Cs2RbSbO3 (P213) by r²SCAN -> energy of formation -1.64 eV per atom